DFT results

Calculations on SnGa2Al2Sb2Te (C2, monoclinic) with PBEsol+D3(BJ) yield an energy of mixing from Ga4SnSb2Te and Al4SnSb2Te in the I-42m structure of 1.388 meV/atom.
Calculations on SnGa3AlSb2Te (Cm, monoclinic) with HSE06 hybrid DFT yield an energy of mixing from Ga4SnSb2Te and Al4SnSb2Te in the I-42m structure of 0.657 meV/atom.